Calculated properties

## Pd5AlI2 (space group I4/mmm, No. 139)
r²SCAN+rVV10 results
density: 8.33 g cm⁻³
ΔE vs. competing phases: 6 meV per atom
cohesive energy of the solid: 4.04 eV per atom
total DOS at the Fermi energy: 0.33 per eV per atom
lab value: density = 8.405 g/cm³ (single crystal, X-ray density, X-ray diffraction)

## Sr2PtZnGe2 (space group P-6m2)
r²SCAN+rVV10 results
density: 6.68 g cm⁻³
ΔE vs. competing phases: 54 meV per atom
cohesive energy of the solid: 4.05 eV per atom
total DOS at the Fermi energy: 0.69 per eV per atom

## SrNi2Ge (space group P63/mmc, No. 194)
r²SCAN+rVV10 results
density: 6.14 g cm⁻³
ΔE vs. competing phases: 5 meV per atom
cohesive energy of the solid: 4.36 eV per atom
total DOS at the Fermi energy: 0.55 per eV per atom

## ZrRh (space group Pnma, No. 62)
r2SCAN results
density: 8.91 g cm⁻³
ΔE vs. competing phases: -81 meV per atom
cohesive energy of the solid: 6.44 eV per atom
total DOS at the Fermi energy: 0.41 per eV per atom

## Mg9Se8I2 (space group P-3m1, No. 164)
r²SCAN+rVV10 results
density: 4.33 g cm⁻³
cohesive energy of the solid: 3.56 eV per atom

## AlB5P6O24 (space group P-4)
r²SCAN+rVV10 results
density: 2.23 g cm⁻³
ΔE vs. competing phases: 48 meV per atom
cohesive energy of the solid: 6.00 eV per atom

## Pt5GeP (space group P4/mmm, No. 123)
r2SCAN results
density: 16.72 g cm⁻³
ΔE vs. competing phases: 104 meV per atom
cohesive energy of the solid: 5.40 eV per atom
total DOS at the Fermi energy: 0.39 per eV per atom

## VMo11 (space group Immm, No. 71)
r2SCAN results
density: 9.92 g cm⁻³
ΔE vs. competing phases: 1 meV per atom
cohesive energy of the solid: 5.59 eV per atom
total DOS at the Fermi energy: 0.54 per eV per atom

## BaCd2As2 (space group P-3m1, No. 164)
r²SCAN+rVV10 results
density: 6.24 g cm⁻³
ΔE vs. competing phases: 14 meV per atom
cohesive energy of the solid: 2.99 eV per atom

## Ca2MgMoO6 (space group P21/c)
r²SCAN+U results
density: 4.28 g cm⁻³
ΔE vs. competing phases: 0 meV per atom

## Zr2CBr2 (space group P-3m1)
rev-vdW-DF2 results
density: 5.89 g cm⁻³
ΔE vs. competing phases: -121 meV per atom
total DOS at the Fermi energy: 0.24 per eV per atom

## Ag3PF6 (space group P-31m, No. 162)
r²SCAN+rVV10 results
density: 5.71 g cm⁻³
cohesive energy of the solid: 3.66 eV per atom
total DOS at the Fermi energy: 0.065 per eV per atom

## β-lead monoxide
r²SCAN+rVV10 results
density: 9.64 g cm⁻³
ΔE vs. competing phases: -193 meV per atom
cohesive energy of the solid: 4.24 eV per atom
lab value: density = 9640 kg/m³, or 9.64 g/cm³ (yellow, 298 K), cohesive energy = 3.4134 eV per atom (yellow, 0 K)

## KSb (space group P21/c, No. 14)
r²SCAN+rVV10 results
density: 3.56 g cm⁻³
ΔE vs. competing phases: -42 meV per atom
cohesive energy of the solid: 2.43 eV per atom
lab value: density = 3.52 g/cm³ (X-ray)

## MgAgCd (space group I4mm)
PBEsol results
density: 7.31 g cm⁻³
total DOS at the Fermi energy: 0.26 per eV per atom

## NbOBrCl (space group C2, No. 5)
vdW-DF-cx results
density: 4.30 g cm⁻³

## Li2Hf(CN2)3 (space group R-3c)
r2SCAN results
density: 3.77 g cm⁻³
ΔE vs. competing phases: -20 meV per atom
cohesive energy of the solid: 5.81 eV per atom

## vulcanite (copper(II) telluride) (space group Pmmn, No. 59)
LDA results
density: 7.50 g cm⁻³
total DOS at the Fermi energy: 0.35 per eV per atom
lab value: density = 7.09 g/cm³ (orthorhombic, 298 K)

## NaPd3SnSi (space group Imm2, No. 44)
r2SCAN results
density: 7.34 g cm⁻³
ΔE vs. competing phases: -3 meV per atom
cohesive energy of the solid: 4.12 eV per atom
total DOS at the Fermi energy: 0.19 per eV per atom

## Sr2NbMoO6 (space group Fm-3m)
r2SCAN results
density: 5.86 g cm⁻³
cohesive energy of the solid: 6.18 eV per atom

## ThPb (space group Fm-3m, No. 225)
r²SCAN+rVV10 results
density: 10.86 g cm⁻³
ΔE vs. competing phases: 25 meV per atom
cohesive energy of the solid: 5.19 eV per atom
total DOS at the Fermi energy: 0.25 per eV per atom
lab value: ThPb (tetragonal, related to α-ThSi2, I41/amd): density = 12.51 g/cm³ (X-ray density, X-ray powder diffraction)

## AgHgAuS2 (space group P-1, No. 2)
r²SCAN+rVV10 results
density: 8.32 g cm⁻³
cohesive energy of the solid: 2.94 eV per atom

## InSnI3 (space group R-3, No. 148)
r²SCAN+rVV10 results
density: 4.70 g cm⁻³
ΔE vs. competing phases: 51 meV per atom
cohesive energy of the solid: 2.54 eV per atom

## AgI (space group Cmcm)
r²SCAN+rVV10 results
density: 6.84 g cm⁻³
ΔE vs. competing phases: 14 meV per atom
lab value: AgI (phase not stated): density = 5.67 g/cm³ (298 K)

## Zn2TeI2 (space group I-4m2, No. 119)
r²SCAN+rVV10 results
density: 5.15 g cm⁻³
ΔE vs. competing phases: 6 meV per atom
cohesive energy of the solid: 2.37 eV per atom

## Ba3ZrO5 (space group Immm, No. 71)
r2SCAN results
density: 5.94 g cm⁻³
cohesive energy of the solid: 6.07 eV per atom

## Cs2GeSe4 (space group C2/m, No. 12)
r²SCAN+rVV10 results
density: 4.36 g cm⁻³
ΔE vs. competing phases: -18 meV per atom
cohesive energy of the solid: 3.29 eV per atom
lab value: Cs2GeSe4 (monoclinic): density = 4.34 g/cm³ (single crystal, calculated from X-ray cell)

## sodium peroxide (Na2O2) (space group P-62m, No. 189)
r²SCAN+rVV10 results
density: 2.71 g cm⁻³
ΔE vs. competing phases: -83 meV per atom
cohesive energy of the solid: 3.23 eV per atom
lab value: density = 2.6 g/cm³ (hexagonal)

## high-temperature clinoenstatite (magnesium metasilicate)
r2SCAN results
density: 3.10 g cm⁻³
ΔE vs. competing phases: 7 meV per atom
cohesive energy of the solid: 6.04 eV per atom
lab value: MgSiO3 (enstatite, Pbca): density = 3.19 g/cm³ (initial density before shock)

## mercuric fluorosilicate (HgSiF6) (space group R-3m, No. 166)
r2SCAN results
density: 6.49 g cm⁻³
ΔE vs. competing phases: 53 meV per atom
cohesive energy of the solid: 3.99 eV per atom

## LiIn3 (space group P63/mmc, No. 194)
PBE results
density: 6.03 g cm⁻³
ΔE vs. competing phases: 8 meV per atom
cohesive energy of the solid: 2.28 eV per atom
total DOS at the Fermi energy: 0.43 per eV per atom

## W2MoMnB4 (space group Pmm2, No. 25)
r2SCAN results
density: 11.74 g cm⁻³
ΔE vs. competing phases: 8 meV per atom
cohesive energy of the solid: 6.63 eV per atom
total DOS at the Fermi energy: 0.30 per eV per atom